DFT results

Calculations on subsurface interstitial H under the Cu(111) surface (the most weakly bound atom of an adsorbed layer of 15.8 H atoms/nm² (8 per cell), with the others left on the surface, most stable site 2.15 to 4.3 Å deep) with rev-vdW-DF2 yield a frequency ν of the softest of the three localized H modes with the host held fixed of 663 1/cm, a middle of the three vibrational frequencies of H (host atoms fixed) of 701 1/cm and a highest of the three vibrational frequencies of H (host atoms fixed) of 726 1/cm.